Relaxed structures from a DFT study of these cases:
- Sn on Ga's site with added F near the interface of amorphous Al2O3 on amorphous InGaZnO4
- Sn on Ga's site near the interface of amorphous Al2O3 on amorphous InGaZnO4

They can include metastable forms and reference structures, such as a clean host or a free molecule. Learned potentials proposed many of the starting structures, and made any amorphous part.

A periodic cell (Al52Ga19In20O158SnZn20, charge +1), relaxed in r2SCAN:
270
Lattice="11 0 0 0 11 0 0 0 25.6374" pbc="T T T"
O 7.578 9.485 0.215
O 0.277 9.912 0.233
Ga 8.302 3.759 0.316
In 2.575 3.943 0.503
Zn 6.963 0.258 0.688
Zn 3.553 0.535 0.674
O 5.702 7.19 0.657
In 9.411 9.085 1.047
Ga 5.692 5.301 1.075
O 8.972 5.33 1.106
In 3.574 7.511 1.081
O 1.389 7.718 1.139
O 5.846 3.226 1.172
In 10.953 6.138 1.178
O 3.838 5.383 1.324
O 3.087 2.191 1.649
O 9.084 2.659 1.605
Zn 10.988 2.886 1.639
O 3.334 9.818 1.605
O 0.408 0.961 1.74
Zn 1.456 9.645 1.84
O 0.935 4.46 2.185
O 5.821 0.283 2.354
O 8.779 10.611 2.443
O 9.636 7.55 2.535
Ga 5.778 2.116 2.568
O 6.384 5.554 2.862
Zn 8.442 5.82 2.961
Ga 10.352 0.304 3.08
O 4.281 7.695 3.091
Ga 2.833 2.016 3.444
Zn 8.841 2.881 3.499
O 0.385 9.73 3.496
In 4.25 9.875 3.501
O 1.021 6.696 3.717
O 7.144 2.099 3.82
O 4.583 2.683 3.895
Zn 4.963 4.698 3.956
Ga 1.317 4.854 3.985
Ga 10.723 7.984 3.974
In 7.355 10.917 4.108
O 2.905 0.366 4.204
O 9.359 4.545 4.257
Zn 2.847 7.106 4.252
In 6.022 7.32 4.278
O 1.621 2.991 4.374
O 10.088 1.47 4.482
O 6.004 9.388 4.475
O 3.185 5.179 4.575
O 7.922 6.879 4.974
Zn 1.571 10.195 5.041
O 2.91 8.819 5.117
O 8.749 10.048 5.442
Ga 5.731 2.435 5.486
O 6.161 4.249 5.516
Zn 0.125 2.928 5.671
O 10.642 8.122 5.781
O 6.619 0.917 5.949
O 0.841 4.885 5.922
In 8.267 4.97 5.952
O 5.044 6.819 6.106
In 2.792 4.048 6.402
In 9.723 0.543 6.455
O 4.17 2.346 6.604
In 8.641 8.221 6.552
Zn 0.26 6.516 6.73
O 0.771 10.746 6.727
In 3.843 8.272 6.907
Zn 2.772 0.933 7.043
O 9.726 2.623 7.05
O 1.509 2.504 7.199
Zn 5.644 5.377 7.332
O 4.119 10.389 7.26
O 9.373 6.287 7.376
O 1.707 7.66 7.613
In 6.343 10.819 7.644
O 7.028 8.806 7.745
O 7.412 4.39 7.778
Ga 0.776 9.274 7.867
O 8.434 0.408 8.142
O 3.999 4.517 8.057
In 8.047 2.528 8.546
Ga 4.428 2.7 8.57
O 6.062 1.839 8.717
O 10.101 9.044 8.655
In 0.192 3.065 8.768
Zn 8.497 5.502 9.003
O 4.164 8.3 9.011
O 3.335 1.145 9.115
O 5.948 6.109 9.226
Ga 3.858 10.191 9.158
O 1.931 9.777 9.304
Zn 2.215 7.591 9.57
In 6.299 8.148 9.594
O 10.891 1.205 9.687
O 9.39 3.796 9.673
O 5.689 10.34 9.725
Zn 1.62 0.573 9.976
O 1.622 3.915 10.015
In 9.356 10.887 9.972
Ga 4.659 5.299 10.243
O 8.306 7.054 10.21
Ga 9.97 7.886 10.16
O 4.493 3.442 10.374
O 0.47 6.908 10.41
Zn 6.104 1.066 10.639
O 8.035 1.425 10.629
O 3.199 6.42 10.739
Ga 2.851 3.079 11.167
O 9.799 9.366 11.318
In 1.115 5.3 11.625
O 2.224 1.392 11.669
In 9.184 2.783 11.725
Zn 7.466 6.178 11.847
O 5.935 8.395 11.841
O 3.28 9.34 11.799
Ga 4.244 7.526 11.901
O 5.427 5.869 11.96
O 5.101 1.309 12.273
O 10.992 3.528 12.306
Zn 3.651 0.126 12.421
O 8.171 4.516 12.396
O 2.775 4.246 12.565
O 10.115 0.947 12.797
Ga 0.896 1.302 12.998
Ga 9.862 9.018 13.127
O 8.412 7.746 13.164
Ga 2.296 8.958 13.346
Zn 4.369 4.875 13.379
O 3.348 7.31 13.476
O 0.556 8.281 13.505
O 0.409 5.617 13.624
Ga 5.944 1.999 13.723
O 7.789 2.158 13.73
Sn 6.705 8.549 13.698
O 1.846 10.827 13.778
O 5.89 3.835 14.042
Al 7.766 4.05 14.046
Al 0.06 3.955 14.102
O 6.386 10.385 14.136
O 0.99 2.455 14.367
Al 0.576 6.94 14.702
O 9.506 9.929 14.659
In 9.305 1.069 14.821
O 9.425 3.723 14.865
O 7.495 5.597 15.011
O 3.139 9.18 15.095
O 5.709 7.616 15.218
O 4.156 5.673 15.347
Al 3.669 7.466 15.324
O 5.345 1.469 15.431
Al 2.04 10.454 15.606
O 1.99 6.736 15.677
O 10.21 7.246 15.743
O 3.09 3.392 15.835
Al 5.856 5.625 15.804
Al 6.237 10.98 15.779
O 0.68 4.261 16.035
Al 1.429 2.508 16.103
Al 2.475 5.034 16.076
Al 8.616 6.505 16.101
Al 9.85 9.002 16.184
O 7.887 0.319 16.3
O 2.298 0.999 16.309
O 8.144 8.277 16.299
O 0.544 9.7 16.303
Al 4.605 2.767 16.444
O 10.561 1.862 16.518
Al 9.821 3.554 16.688
O 5.769 4.091 16.801
O 5.537 9.742 16.803
Al 6.508 8.213 16.951
O 8.931 5.125 17.197
O 8.092 2.8 17.284
O 6.688 6.389 17.335
O 3.969 7.649 17.296
Al 7.296 4.307 17.654
O 2.776 10.171 17.694
Al 7.922 1.16 17.844
O 2.526 5.213 17.846
Al 4.212 9.292 17.871
O 4.309 1.95 17.959
Al 1.037 9.607 18.02
O 1.566 2.585 18.059
Al 2.663 1.054 18.158
Al 2.739 6.872 18.346
O 10.163 9.111 18.403
O 10.346 3.518 18.506
O 1.378 7.967 18.521
Al 10.907 1.787 18.636
O 6.485 0.524 18.651
Al 1.173 4.303 18.655
O 6.747 8.486 18.718
O 0.891 0.199 18.812
O 9.346 0.823 18.803
O 0.139 5.754 18.866
Al 9.48 5.056 19.205
Al 7.215 6.776 19.157
Al 10.716 7.443 19.227
O 7.481 4.764 19.347
O 8.961 6.853 19.288
Al 5.127 1.513 19.496
O 4.565 9.336 19.647
Al 9.496 10.276 19.629
Al 6.39 9.957 19.808
O 3.347 0.884 19.903
O 3.45 6.743 19.958
O 5.947 6.386 20.348
O 0.469 1.908 20.437
O 1.879 4.246 20.354
O 6.009 2.804 20.459
O 8.015 10.147 20.5
Al 0.994 0.19 20.704
Al 6.156 4.625 20.806
Al 4.85 7.76 20.76
O 2.086 9.751 20.843
O 5.584 0.35 20.888
O 9.779 4.728 20.933
O 0.126 7.487 20.959
O 10.477 10.323 21.048
Al 3.769 10.467 20.962
Al 2.951 5.475 21.075
Al 1.295 2.995 21.484
O 6.214 8.775 21.462
O 4.381 4.57 21.641
Al 6.613 1.662 21.834
Al 0.058 5.8 21.802
Al 1.671 8.176 21.768
O 3.621 8.243 22.018
Al 7.603 9.616 22.141
O 1.82 6.286 22.162
O 8.28 2.347 22.255
O 7.2 4.861 22.306
Al 8.891 4.206 22.393
O 1.004 0.462 22.519
O 2.69 2.459 22.508
O 0.421 3.972 22.637
O 3.875 10.935 22.765
Al 4.144 3.368 22.927
Al 10.618 10.235 22.857
O 6.995 0.102 23.008
O 9.073 9.08 22.988
O 5.616 2.402 23.131
O 9.789 5.954 23.077
Al 2.469 0.851 23.307
O 0.771 8.851 23.269
O 5.032 6.436 23.6
Al 4.15 7.905 23.646
Al 6.588 5.761 23.716
Al 9.283 7.467 23.769
Al 5.358 10.829 23.751
Al 8.72 1.733 23.879
O 10.01 0.535 24.177
O 9.319 3.554 24.215
O 7.585 7.17 24.198
Al 0.107 3.938 24.338
O 5.363 9.123 24.253
O 4.062 3.476 24.692
O 2.83 8.045 24.772
O 2.148 0.53 24.966
Al 5.718 2.644 25.026
Al 1.045 8.391 25.013
O 6.7 4.612 25.103
O 5.204 0.811 25.237
O 7.51 1.955 25.181
O 1 5.153 25.221
O 10.272 7.66 25.232
Al 6.561 8.225 25.207
O 0.592 2.576 25.347
Al 0.444 0.743 25.501

A periodic cell (Al52FGa19In20O158SnZn20), relaxed in r2SCAN:
271
Lattice="11 0 0 0 11 0 0 0 25.6374" pbc="T T T"
O 7.567 9.448 0.214
O 0.289 9.882 0.206
Ga 8.313 3.724 0.298
In 2.57 3.918 0.485
Zn 6.95 0.228 0.646
Zn 3.559 0.531 0.692
O 5.722 7.15 0.673
In 9.416 9.051 1.006
Ga 5.691 5.26 1.063
O 8.974 5.295 1.098
In 3.585 7.476 1.058
O 1.394 7.688 1.133
O 5.82 3.194 1.173
In 10.955 6.106 1.184
O 3.838 5.352 1.316
O 9.102 2.621 1.577
Zn 10.998 2.857 1.604
O 3.368 9.785 1.581
O 0.435 0.936 1.696
O 3.072 2.187 1.661
Zn 1.49 9.63 1.79
O 0.956 4.41 2.185
O 5.835 0.258 2.336
O 8.81 10.564 2.405
O 9.649 7.525 2.514
Ga 5.824 2.091 2.575
O 6.395 5.486 2.854
Ga 10.386 0.259 3.017
Zn 8.47 5.781 2.964
O 4.303 7.649 3.06
Ga 2.827 2.002 3.45
O 0.426 9.704 3.448
Zn 8.901 2.844 3.484
In 4.277 9.836 3.477
O 1.045 6.663 3.677
O 7.209 2.057 3.789
O 4.598 2.639 3.899
Zn 4.984 4.64 3.939
Ga 10.765 7.968 3.92
Ga 1.325 4.823 3.972
In 7.364 10.872 4.025
O 2.926 0.335 4.152
O 9.463 4.521 4.19
Zn 2.871 7.067 4.203
In 6.061 7.256 4.219
O 10.176 1.426 4.407
O 6.05 9.308 4.399
O 1.657 2.977 4.455
O 3.222 5.153 4.576
O 7.947 6.77 4.943
Zn 1.604 10.175 5.001
O 2.93 8.784 5.058
O 8.705 10.045 5.434
Ga 5.664 2.374 5.507
O 6.212 4.146 5.51
Zn 0.103 3.015 5.737
O 10.682 8.171 5.72
O 6.421 0.776 5.796
O 0.875 4.94 5.899
In 8.42 4.837 5.957
O 5.082 6.805 6.074
In 9.747 0.579 6.334
In 2.768 4.074 6.414
In 8.67 8.163 6.468
O 4.107 2.409 6.669
O 9.404 2.759 6.672
Zn 0.347 6.593 6.698
O 0.836 10.796 6.685
In 3.868 8.276 6.853
Zn 2.653 0.954 7.121
Zn 5.731 5.311 7.119
O 4.082 10.387 7.182
O 1.424 2.613 7.279
O 9.488 6.278 7.279
In 6.46 10.73 7.513
O 1.757 7.711 7.589
O 7.077 8.705 7.706
O 7.404 4.591 7.828
Ga 0.832 9.335 7.854
O 8.504 0.445 8.014
O 4.082 4.66 8.049
In 8.143 2.623 8.44
O 6.169 1.897 8.54
Ga 4.479 2.62 8.599
O 10.171 9.071 8.631
O 4.241 8.277 8.947
Zn 8.712 5.576 8.953
O 3.366 1.119 9.09
In 0.397 3.091 9.07
Ga 3.946 10.207 9.066
O 2.016 9.752 9.302
O 0.107 1.083 9.459
O 9.523 3.849 9.502
O 5.79 10.371 9.522
Zn 2.245 7.702 9.597
In 6.353 8.159 9.627
In 9.49 10.906 9.835
Ga 4.315 5.263 9.851
O 5.962 6.066 9.883
O 1.883 4.065 10.065
O 8.368 7.09 10.125
Zn 1.752 0.431 10.206
Ga 10.012 7.93 10.176
O 4.514 3.446 10.328
Zn 6.34 1.066 10.398
O 8.247 1.5 10.425
O 0.534 6.962 10.391
O 3.259 6.495 10.777
Ga 2.97 3.058 11.321
O 9.843 9.437 11.282
Zn 7.119 5.845 11.494
O 2.106 1.507 11.691
In 1.245 5.418 11.669
O 5.821 8.713 11.687
In 9.09 2.735 11.851
O 3.281 9.458 11.877
O 5.597 1.203 12.049
Ga 4.219 7.65 11.955
O 10.877 3.75 12.11
O 8.023 4.464 12.351
O 2.918 4.366 12.561
Zn 4.674 10.628 12.616
O 10.158 1.136 12.842
O 5.648 6.459 12.752
Ga 0.994 1.3 13.145
O 8.421 7.763 13.142
Ga 9.816 8.995 13.09
O 0.521 8.238 13.426
Ga 2.221 9.113 13.381
Zn 4.383 5.045 13.522
O 3.24 7.404 13.506
Sn 6.572 8.171 13.589
F 3.879 1.173 13.743
Ga 5.744 1.994 13.701
O 0.594 5.581 13.688
O 7.739 2.184 13.787
Al 10.944 3.989 13.883
O 5.798 3.812 13.98
O 1.412 10.732 13.964
Al 7.65 4.062 14.055
O 6.115 10.085 14.1
O 1.017 2.674 14.33
O 9.481 9.953 14.59
Al 0.603 6.967 14.686
In 9.245 1.062 14.821
O 9.422 3.894 14.811
O 7.391 5.59 15.062
O 3.053 9.239 15.149
O 4.09 5.713 15.42
Al 3.598 7.523 15.38
O 5.662 7.607 15.367
O 5.543 1.504 15.558
O 10.168 7.229 15.637
Al 1.895 10.449 15.7
Al 6.202 10.886 15.7
O 1.94 6.766 15.764
O 3.064 3.4 15.907
Al 5.783 5.718 15.94
Al 1.378 2.546 16.112
Al 8.611 6.468 16.065
Al 9.775 8.985 16.057
Al 2.458 5.052 16.151
O 7.865 0.18 16.279
O 2.191 1.011 16.34
O 10.508 1.893 16.383
O 0.674 4.27 16.396
O 8.147 8.229 16.356
O 0.414 9.661 16.414
Al 4.601 2.741 16.464
Al 9.818 3.575 16.668
O 5.719 4.114 16.836
O 5.51 9.762 16.861
Al 6.498 8.236 16.995
O 8.054 2.761 17.202
O 8.884 5.118 17.205
O 3.909 7.688 17.335
O 6.628 6.408 17.434
Al 7.275 4.26 17.651
O 2.68 10.172 17.731
Al 7.884 1.118 17.783
O 2.563 5.231 17.914
Al 4.149 9.331 17.88
O 4.25 1.926 17.98
O 1.491 2.538 18.139
Al 0.933 9.574 18.124
Al 2.594 1.052 18.184
Al 2.714 6.892 18.387
O 10.243 3.473 18.533
Al 1.099 4.319 18.514
O 1.342 7.943 18.604
O 10.147 9.074 18.612
O 6.471 0.536 18.682
O 9.305 0.811 18.787
Al 10.862 1.795 18.763
O 6.762 8.511 18.765
O 0.821 0.186 18.895
O 0.068 5.739 18.865
Al 9.432 5.017 19.241
Al 7.19 6.783 19.179
Al 10.66 7.417 19.299
O 7.453 4.693 19.357
O 8.916 6.803 19.385
Al 5.087 1.495 19.502
O 4.544 9.339 19.659
Al 9.462 10.299 19.691
Al 6.373 9.977 19.817
O 3.303 0.861 19.936
O 3.451 6.757 19.987
O 1.828 4.262 20.319
O 5.941 6.373 20.375
O 0.41 1.889 20.535
O 5.963 2.783 20.477
O 7.976 10.194 20.554
Al 0.96 0.171 20.768
Al 6.141 4.602 20.789
Al 4.844 7.756 20.763
O 5.551 0.336 20.912
O 2.045 9.723 20.873
O 9.77 4.673 20.964
Al 2.931 5.453 21.045
O 0.096 7.432 21.024
Al 3.734 10.436 20.979
O 10.424 10.348 21.127
Al 1.309 3.016 21.462
O 6.198 8.76 21.497
O 4.361 4.557 21.634
Al 6.585 1.638 21.825
Al 0.068 5.741 21.824
Al 1.657 8.136 21.78
O 3.619 8.253 22.026
O 1.84 6.266 22.176
Al 7.587 9.598 22.165
O 8.252 2.315 22.252
O 7.177 4.828 22.308
Al 8.855 4.162 22.393
O 2.688 2.435 22.492
O 1.001 0.41 22.588
O 0.474 3.982 22.649
O 3.863 10.911 22.785
Al 4.135 3.352 22.911
Al 10.601 10.197 22.901
O 6.989 0.085 23.044
O 9.051 9.045 23.021
O 5.604 2.383 23.136
O 9.792 5.894 23.112
Al 2.474 0.845 23.32
O 0.752 8.803 23.283
O 5.023 6.414 23.634
Al 4.146 7.886 23.64
Al 6.576 5.729 23.713
Al 9.282 7.421 23.764
Al 5.344 10.8 23.756
Al 8.687 1.683 23.866
O 9.982 0.502 24.204
O 9.314 3.508 24.199
O 7.583 7.126 24.202
Al 0.095 3.934 24.326
O 5.353 9.096 24.273
O 4.052 3.456 24.683
O 2.828 8.014 24.769
O 2.168 0.531 24.985
Al 5.708 2.623 25.018
Al 1.045 8.345 25.007
O 6.695 4.572 25.099
O 5.197 0.791 25.238
O 7.497 1.934 25.183
O 0.99 5.136 25.231
O 10.268 7.619 25.234
Al 6.557 8.184 25.202
O 0.597 2.564 25.318
Al 0.449 0.724 25.471

A periodic cell (Al52FGa19In20O158SnZn20), relaxed in r2SCAN:
271
Lattice="11 0 0 0 11 0 0 0 25.6374" pbc="T T T"
O 7.579 9.47 0.224
O 0.284 9.907 0.238
Ga 8.305 3.747 0.31
In 2.574 3.939 0.49
Zn 6.939 0.239 0.665
Zn 3.552 0.531 0.681
O 5.72 7.173 0.667
In 9.419 9.08 1.047
Ga 5.699 5.287 1.073
O 8.976 5.316 1.108
In 3.586 7.501 1.073
O 1.395 7.709 1.129
O 5.839 3.209 1.181
In 10.953 6.134 1.163
O 3.844 5.372 1.314
O 3.078 2.193 1.64
O 9.091 2.645 1.591
Zn 10.992 2.882 1.629
O 3.361 9.799 1.593
O 0.417 0.963 1.737
Zn 1.484 9.637 1.827
O 0.946 4.454 2.167
O 5.832 0.268 2.342
O 9.654 7.535 2.532
O 8.817 10.584 2.459
Ga 5.822 2.095 2.579
O 6.413 5.516 2.86
Zn 8.479 5.797 2.981
Ga 10.386 0.29 3.087
O 4.319 7.672 3.072
Ga 2.838 2.005 3.432
Zn 8.865 2.863 3.49
O 0.422 9.722 3.478
In 4.295 9.856 3.488
O 1.071 6.708 3.68
O 7.19 2.061 3.818
O 4.598 2.653 3.894
Zn 5.006 4.653 3.947
Ga 1.349 4.868 3.948
Ga 10.76 7.978 3.95
In 7.39 10.888 4.105
O 2.922 0.345 4.157
O 9.439 4.519 4.23
Zn 2.896 7.1 4.239
In 6.079 7.277 4.252
O 1.654 3.008 4.38
O 6.074 9.325 4.393
O 10.135 1.47 4.475
O 3.236 5.175 4.553
O 7.967 6.816 4.998
Zn 1.608 10.171 5.027
O 2.963 8.812 5.095
Ga 5.683 2.378 5.505
O 6.215 4.158 5.51
O 8.769 10.093 5.499
Zn 0.096 3.006 5.641
O 10.684 8.164 5.747
O 6.42 0.778 5.845
O 0.873 4.95 5.87
In 8.448 4.901 6.003
O 5.085 6.823 6.09
In 2.766 4.065 6.359
In 9.747 0.634 6.474
O 4.106 2.407 6.636
In 8.687 8.222 6.557
Zn 0.363 6.591 6.72
O 0.836 10.789 6.705
O 9.597 2.796 6.928
In 3.883 8.289 6.904
Zn 2.665 0.921 7.085
Zn 5.723 5.308 7.121
O 1.458 2.578 7.175
O 9.512 6.296 7.337
O 4.101 10.39 7.252
O 1.755 7.721 7.617
In 6.387 10.816 7.642
O 7.043 8.787 7.745
O 7.414 4.616 7.816
Ga 0.814 9.338 7.882
O 4.037 4.679 7.993
O 8.425 0.525 8.094
O 6.062 1.866 8.553
Ga 4.383 2.611 8.568
In 8.003 2.686 8.636
O 10.132 9.096 8.627
In 0.248 3.081 8.811
Zn 8.703 5.578 9.007
O 4.234 8.284 8.993
O 3.278 1.121 9.063
Ga 3.9 10.205 9.153
O 1.972 9.755 9.348
O 0.015 1.099 9.404
O 9.498 3.853 9.63
Zn 2.201 7.713 9.642
In 6.363 8.137 9.637
O 5.697 10.444 9.709
Ga 4.232 5.259 9.79
O 5.869 6.07 9.859
In 9.424 10.908 9.894
O 1.658 4.031 10.006
Zn 1.663 0.505 10.138
O 8.326 7.145 10.066
Ga 9.963 7.949 10.189
O 4.311 3.443 10.271
O 0.475 6.967 10.399
Zn 6.202 1.309 10.537
F 6.922 3.55 10.453
O 8.166 1.377 10.599
O 3.191 6.449 10.766
Ga 2.769 3.08 11.242
O 9.847 9.437 11.319
Zn 6.902 5.415 11.395
In 1.079 5.369 11.645
O 2.119 1.45 11.703
O 5.885 8.613 11.711
In 9.099 2.838 11.767
O 3.369 9.367 11.82
Ga 4.217 7.539 11.939
O 5.25 1.23 12.191
O 10.925 3.649 12.262
Zn 5.02 10.346 12.342
O 2.812 4.34 12.546
O 8.226 4.633 12.468
O 5.613 6.356 12.725
O 10.098 1.065 12.818
Ga 0.908 1.274 13.074
Ga 9.857 9.067 13.146
O 8.534 7.773 13.266
Ga 2.306 9.122 13.343
Zn 4.297 4.982 13.507
O 3.255 7.386 13.513
O 0.57 8.307 13.457
Ga 5.917 2.067 13.65
Sn 6.645 8.005 13.573
O 7.773 2.219 13.748
O 0.519 5.622 13.679
O 5.855 3.869 13.942
O 1.563 10.772 13.912
O 6.181 9.978 14.026
Al 0.016 3.99 14.053
Al 7.741 4.123 14.072
O 0.989 2.544 14.358
Al 0.624 7.005 14.675
O 9.544 9.986 14.695
In 9.278 1.089 14.817
O 9.416 3.814 14.879
O 7.438 5.627 15.077
O 3.126 9.244 15.139
O 5.291 1.405 15.308
O 4.091 5.689 15.411
Al 3.617 7.51 15.366
O 5.685 7.563 15.357
Al 6.145 10.846 15.584
O 10.232 7.245 15.704
Al 1.948 10.448 15.653
O 1.958 6.773 15.757
O 3.066 3.397 15.855
Al 5.792 5.692 15.905
Al 1.4 2.524 16.107
Al 2.434 5.047 16.122
Al 8.667 6.491 16.075
Al 9.84 8.981 16.148
O 7.752 0.317 16.186
O 0.658 4.265 16.157
O 2.244 1 16.328
Al 4.59 2.715 16.394
O 8.177 8.227 16.392
O 0.508 9.654 16.396
O 10.531 1.873 16.496
Al 9.818 3.576 16.694
O 5.752 4.059 16.757
O 5.533 9.746 16.816
Al 6.512 8.21 16.977
O 8.91 5.137 17.221
O 8.067 2.792 17.257
O 3.928 7.671 17.332
O 6.612 6.36 17.442
Al 7.269 4.304 17.647
Al 7.861 1.126 17.757
O 2.74 10.18 17.75
O 4.305 1.911 17.926
O 2.518 5.213 17.891
Al 4.192 9.315 17.87
O 1.534 2.571 18.089
Al 1.006 9.582 18.101
Al 2.636 1.055 18.162
Al 2.721 6.876 18.372
O 10.303 3.503 18.525
O 10.16 9.082 18.522
Al 10.865 1.776 18.642
Al 1.137 4.301 18.642
O 1.364 7.95 18.606
O 6.476 0.517 18.674
O 9.299 0.787 18.733
O 0.846 0.196 18.85
O 6.74 8.493 18.75
O 0.102 5.744 18.898
Al 9.445 5.037 19.232
Al 7.193 6.774 19.181
Al 10.68 7.432 19.284
O 7.461 4.718 19.362
O 8.93 6.826 19.362
Al 5.114 1.505 19.482
Al 9.467 10.287 19.648
O 4.551 9.342 19.659
Al 6.376 9.967 19.814
O 3.335 0.899 19.909
O 3.458 6.736 19.975
O 1.862 4.241 20.356
O 5.947 6.38 20.388
O 0.422 1.907 20.462
O 5.978 2.793 20.467
O 7.99 10.168 20.529
Al 0.957 0.194 20.727
Al 6.149 4.612 20.804
Al 4.842 7.76 20.763
O 5.562 0.347 20.904
O 2.061 9.759 20.861
O 9.766 4.701 20.959
O 0.097 7.471 21.015
Al 3.749 10.473 20.959
Al 2.943 5.463 21.074
O 10.435 10.347 21.082
Al 1.288 2.99 21.479
O 6.197 8.772 21.491
O 4.371 4.561 21.65
Al 6.594 1.65 21.825
Al 0.054 5.774 21.821
Al 1.661 8.166 21.778
O 3.608 8.242 22.023
O 1.821 6.276 22.17
Al 7.592 9.607 22.154
O 8.262 2.329 22.256
O 7.185 4.839 22.318
Al 8.868 4.178 22.4
O 0.986 0.46 22.545
O 2.683 2.444 22.506
O 0.437 3.969 22.645
O 3.86 10.923 22.773
Al 4.137 3.352 22.921
Al 10.602 10.227 22.875
O 6.993 0.096 23.028
O 9.06 9.067 23.005
O 5.607 2.385 23.136
O 9.79 5.925 23.108
Al 2.46 0.843 23.312
O 0.765 8.849 23.281
O 5.026 6.431 23.625
Al 4.149 7.904 23.643
Al 6.579 5.749 23.718
Al 5.347 10.82 23.746
Al 9.281 7.45 23.77
Al 8.694 1.702 23.875
O 9.992 0.518 24.198
O 9.31 3.529 24.211
O 7.583 7.153 24.2
Al 0.096 3.933 24.334
O 5.361 9.117 24.265
O 4.06 3.467 24.689
O 2.833 8.043 24.772
O 2.148 0.526 24.974
Al 5.71 2.633 25.027
Al 1.049 8.386 25.013
O 6.697 4.596 25.106
O 5.194 0.801 25.235
O 7.497 1.943 25.186
O 0.996 5.147 25.214
O 10.27 7.655 25.235
Al 6.563 8.211 25.207
O 0.589 2.572 25.34
Al 0.441 0.738 25.502
